{"compound": "Na2Ni3(PO4)2(OH)2", "space_group": "C2/m", "method": "r²SCAN+U", "remark": "without LO-TO splitting", "highest phonon wavenumber at q = 0 (without LO–TO splitting) [cm⁻¹]": 3499}
{"compound": "Ba1 Sn1 Zn1", "space_group": "No. 194", "method": "r2SCAN", "remark": "without LO-TO splitting", "highest phonon wavenumber at q = 0 (without LO–TO splitting) [cm⁻¹]": 171}